{"formula": "CoZn5O6", "sg": "No. 156", "xc": "LDA", "remark": "doubtful", "density of states within about 0.4 eV of the Fermi level [states/eV per atom]": 0.221, "spin polarisation near the Fermi level [%]": -84.89}
{"formula": "Co5Ni3SiGe3", "sg": "No. 156", "case": "at 12 GPa", "xc": "r²SCAN", "density of states within about 0.4 eV of the Fermi level [states/eV per atom]": 0.634, "spin polarisation near the Fermi level [%]": -24.30, "largest spin moment on one atom [μB]": 1.041}
{"formula": "Ti2CN", "sg": "No. 47", "xc": "GGA-PBE", "density of states within about 0.4 eV of the Fermi level [states/eV per atom]": 0.298}
{"formula": "GaAlNAs", "sg": "No. 26", "xc": "GGA-PBE", "density of states within about 0.4 eV of the Fermi level [states/eV per atom]": 0.070}
{"formula": "LuCu4Al8", "sg": "No. 139", "xc": "GGA-PBE", "density of states within about 0.4 eV of the Fermi level [states/eV per atom]": 0.274}
{"formula": "TiMo3Se4Te4", "sg": "No. 156", "case": "+1% biaxial strain in the (0001) plane", "xc": "PBE+D3(BJ)", "density of states within about 0.4 eV of the Fermi level [states/eV per atom]": 0.325, "energy relative to the unstrained cell [meV/atom]": 1.957, "mean in-plane stress, positive in tension [GPa]": 1.532}
{"formula": "AuNiS2", "sg": "No. 166", "xc": "LDA", "density of states within about 0.4 eV of the Fermi level [states/eV per atom]": 0.546}
{"formula": "ordered W0.5Mo0.5TaS4", "sg": "No. 156", "case": "-1.5% biaxial strain in the (0001) plane", "xc": "PBE+D3(BJ)", "density of states within about 0.4 eV of the Fermi level [states/eV per atom]": 0.314, "energy relative to the unstrained cell [meV/atom]": 7.600, "mean in-plane stress, positive in tension [GPa]": -4.391}
{"formula": "ordered GeS1.5Te0.25Se0.25", "sg": "No. 6", "case": "on the lattice of Sn4S6TeSe", "xc": "LDA", "density of states within about 0.4 eV of the Fermi level [states/eV per atom]": 0.313}
{"formula": "Pt3Pd5Si8", "sg": "No. 6", "xc": "r²SCAN", "density of states within about 0.4 eV of the Fermi level [states/eV per atom]": 0.242}
{"formula": "Nb3MoSe8", "sg": "No. 25", "xc": "rev-vdW-DF2", "remark": "doubtful", "density of states within about 0.4 eV of the Fermi level [states/eV per atom]": 0.632}
{"formula": "Ta5MoN6", "sg": "No. 162", "xc": "GGA-PBE", "density of states within about 0.4 eV of the Fermi level [states/eV per atom]": 0.306}
{"formula": "TiTaNbC3", "sg": "No. 164", "case": "P-3m1 order with 33% unlike pairs", "xc": "GGA-PBE", "density of states within about 0.4 eV of the Fermi level [states/eV per atom]": 0.314}
{"formula": "OsSe2", "sg": "Pa-3", "case": "-2.4% biaxial strain in the (001) plane", "xc": "GGA-PBE", "density of states within about 0.4 eV of the Fermi level [states/eV per atom]": 0.079}
{"formula": "VW2NbS8", "sg": "P3m1", "case": "+0.75% biaxial strain in the (0001) plane", "xc": "PBE+D3(BJ)", "remark": "doubtful: the average over energy may be far from the value at the Fermi level itself, and can even change the other way", "density of states within about 0.4 eV of the Fermi level [states/eV per atom]": 0.303, "spin polarisation near the Fermi level [%]": -15.26}
{"formula": "Pd4HfSi", "sg": "No. 59", "xc": "r²SCAN", "density of states within about 0.4 eV of the Fermi level [states/eV per atom]": 0.416}
{"formula": "CaMg9Co2", "sg": "No. 191", "xc": "r2SCAN+rVV10", "density of states within about 0.4 eV of the Fermi level [states/eV per atom]": 0.686}
{"formula": "ZrNbO4", "sg": "No. 12", "xc": "r²SCAN", "density of states within about 0.4 eV of the Fermi level [states/eV per atom]": 0.132}
{"formula": "FeNiSSe", "sg": "No. 25", "case": "-1% biaxial strain in the (001) plane", "xc": "rev-vdW-DF2", "density of states within about 0.4 eV of the Fermi level [states/eV per atom]": 0.744, "largest spin moment on one atom [μB]": 1.886, "energy relative to the unstrained cell [meV/atom]": 1.423, "mean in-plane stress, positive in tension [GPa]": -1.140}
{"formula": "Sc3YIn2Ga3Sb9", "sg": "P31m", "xc": "GGA-PBE", "density of states within about 0.4 eV of the Fermi level [states/eV per atom]": 0.540}
{"formula": "ordered Ta0.5Nb0.5Co2", "sg": "No. 166", "xc": "LDA", "density of states within about 0.4 eV of the Fermi level [states/eV per atom]": 1.464, "largest spin moment on one atom [μB]": 0.000}
{"formula": "Hf5Nb3C8", "sg": "No. 123", "case": "+1.5% biaxial strain in the (100) plane", "xc": "LAK", "density of states within about 0.4 eV of the Fermi level [states/eV per atom]": 0.216}
{"formula": "Lu2Bi2AsCl", "sg": "P3m1", "xc": "LDA+SOC", "density of states within about 0.4 eV of the Fermi level [states/eV per atom]": 0.671}
{"formula": "ordered W0.5Mo1.5N", "sg": "No. 8", "xc": "PW91", "density of states within about 0.4 eV of the Fermi level [states/eV per atom]": 0.613}
{"formula": "CaMnSnO4", "sg": "No. 74", "case": "+1% uniaxial strain along [100]", "xc": "LDA", "remark": "doubtful", "density of states within about 0.4 eV of the Fermi level [states/eV per atom]": 0.153, "spin polarisation near the Fermi level [%]": 57.03}
{"formula": "NbW3O8", "sg": "No. 65", "case": "+3% uniaxial strain along [001]", "xc": "GGA-PBEsol", "remark": "doubtful: the cells may differ in a second way, such as a distortion that only some of them made, so their differences needn't come from the stated change", "density of states within about 0.4 eV of the Fermi level [states/eV per atom]": 0.397, "energy relative to the unstrained cell [meV/atom]": 35.73, "uniaxial stress, positive in tension [GPa]": 9.838}
{"formula": "WMo2VS8", "sg": "Imm2", "case": "+0.75% shear strain between [001] and [010]", "xc": "r²SCAN", "density of states within about 0.4 eV of the Fermi level [states/eV per atom]": 0.216}
{"formula": "W5Ge3", "sg": "No. 193", "xc": "RPBE", "density of states within about 0.4 eV of the Fermi level [states/eV per atom]": 0.687}
{"formula": "Cd7S2Se5", "sg": "R-3m", "xc": "GGA-PBE", "remark": "doubtful", "density of states within about 0.4 eV of the Fermi level [states/eV per atom]": 0.149}
{"formula": "MgV2O4", "sg": "No. 141", "case": "+1% biaxial strain in the (001) plane", "xc": "GGA-PBEsol", "density of states within about 0.4 eV of the Fermi level [states/eV per atom]": 0.652, "energy relative to the unstrained cell [meV/atom]": 1.415, "mean in-plane stress, positive in tension [GPa]": 2.046}
{"formula": "Ta6CN2", "sg": "No. 162", "case": "P-31m order with 33% unlike pairs", "xc": "AM05", "density of states within about 0.4 eV of the Fermi level [states/eV per atom]": 0.315}
{"formula": "TiMo2N3", "sg": "No. 187", "xc": "GGA-PBE", "density of states within about 0.4 eV of the Fermi level [states/eV per atom]": 0.464, "energy relative to the P-3m1 order [meV/atom]": 17.19}